1. hollandite-type KMn6O12 (I4/m): an independent-particle absorption spectrum (r2SCAN, shifted to HSE06's gap) zero-frequency birefringence at the independent-particle level 0.423, index of refraction n(λ → ∞) at the independent-particle level 2.68, high-frequency dielectric constant ε∞ in the independent-particle approximation 7.17, photovoltaic efficiency limit for an absorber thickness of 100 nm 26.3 %, theoretical optical absorption edge minus bandgap 0.07 eV
2. ScSbTe3 (Pnma): r2SCAN+D4 with independent particles and HSE06's gap, at long wavelengths zero-frequency birefringence at the independent-particle level 0.181, index of refraction n(λ → ∞) at the independent-particle level 3.56
3. Cd3Ru2O9 (P-1): r2SCAN with independent particles and HSE06's gap, at long wavelengths zero-frequency birefringence at the independent-particle level 0.423, index of refraction n(λ → ∞) at the independent-particle level 2.72
4. ordered Mg0.25Zn0.75S (P-43m): r2SCAN with independent particles and HSE06's gap, at long wavelengths zero-frequency birefringence at the independent-particle level 0.000, index of refraction n(λ → ∞) at the independent-particle level 2.20
5. Tl2SnTeSe4 (I4/mcm): r2SCAN+rVV10 with independent particles and HSE06's gap, at long wavelengths zero-frequency birefringence at the independent-particle level 0.540, index of refraction n(λ → ∞) at the independent-particle level 3.51
6. Bi2Ge3O9 (P63/m): r2SCAN with independent particles and HSE06's gap, at long wavelengths zero-frequency birefringence at the independent-particle level 0.025, index of refraction n(λ → ∞) at the independent-particle level 1.87
7. MgFeCr4O8 (F-43m): r2SCAN+U with independent particles and r2SCAN+U's gap, at long wavelengths zero-frequency birefringence at the independent-particle level 0.044, index of refraction n(λ → ∞) at the independent-particle level 2.19
8. brownmillerite Ba2In2O5: r2SCAN with independent particles and HSE06's gap, at long wavelengths zero-frequency birefringence at the independent-particle level 0.079, index of refraction n(λ → ∞) at the independent-particle level 1.98
9. ZrVO4 (P2/c): r2SCAN with independent particles and HSE06's gap, at long wavelengths zero-frequency birefringence at the independent-particle level 0.124, index of refraction n(λ → ∞) at the independent-particle level 2.26
10. NdSb3Te6 (R-3m): r2SCAN with independent particles and HSE06's gap, at long wavelengths zero-frequency birefringence at the independent-particle level 0.072, index of refraction n(λ → ∞) at the independent-particle level 4.99
11. Sb2Se3 (Pnma): r2SCAN with independent particles and HSE06's gap, at long wavelengths zero-frequency birefringence at the independent-particle level 0.667, index of refraction n(λ → ∞) at the independent-particle level 4.18 [experiment: refractive index 4.05 (at 1550 nm, crystalline state, ellipsometry)]
12. ordered Mg0.5Zn0.5O (Pna21): r2SCAN with independent particles and HSE06's gap, at long wavelengths zero-frequency birefringence at the independent-particle level 0.010, index of refraction n(λ → ∞) at the independent-particle level 1.77